1. Ti$_5$Ru$_{10}$Sn$_2$Si$_3$ in C2/m, (31$\bar{1}$) facet: r²SCAN+rVV10 (remark: may be polar) surface energy σ 2.96 J/m^2
2. ScNi$_3$ in R$\bar{3}$m, (0001) facet: DFT (r2SCAN) surface energy σ 2.10 J/m^2
3. MnGe in P6$_3$/mmc, (20$\bar{2}$1) facet: DFT (r2SCAN) surface energy σ 1.35 J/m^2
4. La$_2$CuTe in R$\bar{3}$m, (10$\bar{1}$7) facet: DFT (r2SCAN) surface energy σ 0.74 J/m^2
5. Na$_3$ScF$_6$ in P2$_1$/c, (10$\bar{1}$) facet: r²SCAN+rVV10 surface energy σ 0.59 J/m^2
6. MoRe$_{16}$OsAs$_{42}$ in Cm, (201) facet: r²SCAN+rVV10 surface energy σ 1.33 J/m^2
7. LiMgMnIn$_{12}$Ga$_2$As$_{16}$ in C2, (10$\bar{1}$) facet: r²SCAN+rVV10 surface energy σ 0.71 J/m^2
8. Zr$_5$CN$_4$ in R$\bar{3}$m, (01$\bar{1}$5) facet: DFT (r2SCAN) surface energy σ 2.05 J/m^2